Within PET-OMat-S (machine-learned potential), NiPt5Si3(010) surface in Amm2 (11.3 Å film) is found to have a specific surface energy of 1.38 J m⁻².
Within SCAN, GaLiGe(11-20) surface in P63mc (6.3 Å film) (remark: doubtful: it includes the strain energy of another functional's geometry) is found to have a specific surface energy of 0.78 J m⁻².
KSbSe2(001) surface in P2/c (18.8 Å film) was studied in PET-OMat-S+D3(BJ) (machine-learned potential), where its specific surface energy equals 0.29 J m⁻².
Within LDA, WAg4O4(001) surface in I4/mmm (7.3 Å film) is found to have a specific surface energy of 0.60 J m⁻².
The (010) surface of Ga4AlAs5 in Cm (6.0 Å film) was studied in PBEsol (remark: doubtful: it includes the strain energy of another functional's geometry), where its specific surface energy equals 0.77 J m⁻².
Zn3MgO4(100) surface in Imm2 (3.5 Å film) was studied in SevenNet-0 (machine-learned potential), where its specific surface energy equals 0.95 J m⁻².
Within SCAN, B2NP(11-20) surface in R3m (8.6 Å film) (remark: doubtful: it includes the strain energy of another functional's geometry) is found to have a specific surface energy of 0.47 J m⁻².
Within MACE-MPA-0 (machine-learned potential), Fe3Co(110) surface in P4/mmm (5.9 Å film) is found to have a specific surface energy of 2.45 J m⁻².
NiNbSi(101) surface in P42/mmc (6.6 Å film) was studied in AM05 (remark: doubtful: it includes the strain energy of another functional's geometry), where its specific surface energy equals 1.86 J m⁻².
Within PET-MAD-S 1.6 (machine-learned potential), Pb5S3Se2(010) surface in Immm (9.2 Å film) is found to have a specific surface energy of 0.31 J m⁻².
The (10-10) surface of wurtzite AlSb in P63mc (7.5 Å film) was studied in PET-OMAD-S (machine-learned potential), where its specific surface energy equals 0.53 J m⁻².
The (110) surface of HfTi3N4 in P4/mmm (8.7 Å film) was studied in PBE, where its specific surface energy equals 1.29 J m⁻².
Within AM05, PdLi2O2(010) surface in Immm (3.8 Å film) (remark: doubtful: it includes the strain energy of another functional's geometry) is found to have a specific surface energy of 0.73 J m⁻².
ZnHg2S2Se(11-20) surface in P3m1 (8.3 Å film) was studied in LDA (remark: doubtful: it includes the strain energy of another functional's geometry), where its specific surface energy equals 0.36 J m⁻².
Within SevenNet-0 (machine-learned potential), the (110) surface of VFeCoSi in F-43m (4.0 Å film) is found to have a specific surface energy of 2.07 J m⁻².
In the lab, Co (Fm-3m) shows a mean surface energy of 2.282 J/m² (high temperature, near melting point). Within PET-OMat-S (machine-learned potential), dhcp Co(0001) surface (13.9 Å film) is found to have a specific surface energy of 2.07 J m⁻².
Within PBEsol+U, zircon-type VYO4(110) surface (5.0 Å film) (remark: doubtful: it includes the strain energy of another functional's geometry) is found to have a specific surface energy of 0.83 J m⁻².
Within PET-OMat-S (machine-learned potential), Cr2NCl(11-20) surface in P3m1 (4.7 Å film) is found to have a specific surface energy of 0.61 J m⁻².
Within PET-MAD-S 1.6 (machine-learned potential), Al3AgTaTi(010) surface in Amm2 (6.0 Å film) is found to have a specific surface energy of 1.98 J m⁻².
Within r²SCAN, the (100) surface of RuO2 in P42/mnm (6.7 Å film) (remark: doubtful: it includes the strain energy of another functional's geometry) is found to have a specific surface energy of 1.76 J m⁻².
Within r2SCAN+D3(BJ), Cd4SeTe3(010) surface in Cm (4.6 Å film) (remark: doubtful: it includes the strain energy of another functional's geometry) is found to have a specific surface energy of 0.31 J m⁻².
Within LDA, the (11-20) surface of Sn2SiC in R3m (7.7 Å film) is found to have a specific surface energy of 0.76 J m⁻².
chalcopyrite ZnGeAs2(110) surface (4.1 Å film) was studied in optB86b-vdW (remark: doubtful: it includes the strain energy of another functional's geometry), where its specific surface energy equals 0.64 J m⁻².
BeZrSi(11-20) surface in P63/mmc (3.7 Å film) was studied in LDA (remark: doubtful: it includes the strain energy of another functional's geometry), where its specific surface energy equals 2.70 J m⁻².
Measurements on TiO2 (rutile, P42/mnm) find a mean surface energy of 2.2 J/m² (surface enthalpy). Within r²SCAN, rutile TiO2(100) surface (9.2 Å film) (remark: doubtful: it includes the strain energy of another functional's geometry) is found to have a specific surface energy of 0.96 J m⁻².
Within PBE, BiPb(110) surface in P4/mmm (10.0 Å film) is found to have a specific surface energy of 0.33 J m⁻².
ZnSiSb2(11-20) surface in P3m1 (6.5 Å film) was studied in PET-OMat-S (machine-learned potential), where its specific surface energy equals 0.28 J m⁻².
Within PBEsol, Ca3S2Se(11-20) surface in P-6m2 (4.0 Å film) is found to have a specific surface energy of 0.69 J m⁻².
La2SSe2(11-20) surface in P-6m2 (7.0 Å film) was studied in PBEsol (remark: doubtful: it includes the strain energy of another functional's geometry), where its specific surface energy equals 0.57 J m⁻².
CuCoGe2(100) surface in Pmn21 (7.0 Å film) was studied in vdW-DF2 (remark: doubtful: it includes the strain energy of another functional's geometry), where its specific surface energy equals 0.90 J m⁻².
The (11-20) surface of K4ZnP2 in R-3m (8.5 Å film) was studied in PBE, where its specific surface energy equals 0.31 J m⁻².
Within LDA, AlMoSi(0001) surface in P3212 (11.0 Å film) (remark: doubtful: it includes the strain energy of another functional's geometry) is found to have a specific surface energy of 2.41 J m⁻².